Calculated properties

We ran r2SCAN with semicore states on an O atom (bonded to 1 In and 2 Ga at 1.83 to 2.20 Å) in a-InGaZnO4 (low density, 5.53 g/cc) (no defects, quench #5) (remark: such values missed their lab check; a learned potential made the glass) and found that its quadrupole coupling C_Q of ¹⁷O is 5.87 MHz.